Task: estimate the r2SCAN result for Nb10Ge6S [P-31m].
Answer: bulk modulus 191 GPa